Calculated properties

Task: estimate the rev-vdW-DF2 result for the reaction SiF2I2* → SiF2I* + I* on Si-terminated hexagonal MoSi2(10-11).
Answer: Si-I bond length in the transition state (breaking bond) 2.57 Å, absolute value of the transition-state imaginary frequency, frozen slab 68 cm-1, Bader charge on the adsorbate in the transition state (net) -0.11 e and zero-point vibrational energy correction to the forward reaction barrier -0.02 eV